DFT results

formula & space group & case & functional & remark & result \\
\hline
NaSn2As2 & R-3m & structure optimized with r2SCAN & DFT-PBEsol & without dispersion, so weakly bound layers or chains may lie too far apart & areal ballistic conductance for transport normal to the (0001) plane 0.180 ×10¹⁵ S/m²; areal ballistic conductance for transport normal to the (10-10) plane 0.254 ×10¹⁵ S/m²; areal ballistic conductance for transport normal to the (11-20) plane 0.258 ×10¹⁵ S/m²; areal ballistic conductance for transport normal to the (10-11) plane 0.252 ×10¹⁵ S/m² \\
ZrCo3B2 & R-3m & r2SCAN structure & DFT-r2SCAN & - & areal ballistic conductance for transport normal to the (0001) plane 0.629 ×10¹⁵ S/m²; areal ballistic conductance for transport normal to the (10-10) plane 0.296 ×10¹⁵ S/m²; areal ballistic conductance for transport normal to the (11-20) plane 0.295 ×10¹⁵ S/m²; areal ballistic conductance for transport normal to the (10-11) plane 0.477 ×10¹⁵ S/m² \\
Mg5Ga2 & Ibam & r2SCAN structure, axes c < a < b & r²SCAN + SOC & - & areal ballistic conductance for transport normal to the (111) plane 0.477 ×10¹⁵ S/m² \\
TaH2 & Fm-3m & r2SCAN structure & LAK & - & areal ballistic conductance for transport normal to the (001) plane 1.07 ×10¹⁵ S/m²; areal ballistic conductance for transport normal to the (110) plane 1.03 ×10¹⁵ S/m²; areal ballistic conductance for transport normal to the (111) plane 1.04 ×10¹⁵ S/m² \\
PdHg & P213 & r2SCAN structure & DFT-PBEsol & - & areal ballistic conductance for transport normal to the (001) plane 0.573 ×10¹⁵ S/m²; areal ballistic conductance for transport normal to the (110) plane 0.581 ×10¹⁵ S/m²; areal ballistic conductance for transport normal to the (111) plane 0.584 ×10¹⁵ S/m² \\
TiP & P63/mmc & structure optimized with r2SCAN & DFT-HSE06 & - & areal ballistic conductance for transport normal to the (0001) plane 0.260 ×10¹⁵ S/m²; areal ballistic conductance for transport normal to the (10-10) plane 0.329 ×10¹⁵ S/m²; areal ballistic conductance for transport normal to the (11-20) plane 0.340 ×10¹⁵ S/m²; areal ballistic conductance for transport normal to the (10-11) plane 0.327 ×10¹⁵ S/m² \\
ZrAu3 & Pmmn & axes labelled so that a is shorter than b & TASK & not checked against measurements & areal ballistic conductance for transport normal to the (111) plane 0.527 ×10¹⁵ S/m²; orientation-averaged ballistic conductance per unit area 0.547 ×10¹⁵ S/m² \\
ZrNiH3 & Cmcm & relaxed using the r2SCAN functional, a the shortest axis and b the longest & r²SCAN + SOC & - & areal ballistic conductance for transport normal to the (111) plane 0.567 ×10¹⁵ S/m² \\